First-principles data

[ωB97M-V/SMD//B3LYP-D4 with no outer waters] aqueous [Ru(C5H8NO4)(OH)(H2O)3]⁺, octahedral, doublet, ligand bound by 1 amine N and 1 carboxyl O, protonated at carboxyl O; ligand, in any protonation state: L-glutamate: Wiberg bond order of the Ru–O(carboxyl) bond = 0.48, Wiberg index of the ruthenium–amine nitrogen bond = 0.47, Wiberg bond order of the Ru–hydroxide bond = 0.73, lowest Ru–O(H2O) WBI = 0.25, greatest Ru–Ow Wiberg index among the water ligands = 0.30